Simulation summary

We ran r2SCAN on Os3Al2Si3 (P-1) and found that its valence-band separation Ev1 − Ev2 is 0.56 eV.
When RhAsS₄ (C2/m, No. 12) is calculated with r2SCAN+rVV10, the Vzz(Rh) is 3.82 ×10²¹ V/m², the asymmetry parameter of the electric field gradient at Rh is 0.27, the Vzz(As) is -6.53 ×10²¹ V/m², the asymmetry parameter of the electric field gradient at As is 0.30, the abs(CQ) for As is 49.1 MHz and the highest-frequency As NQR line is 24.9 MHz.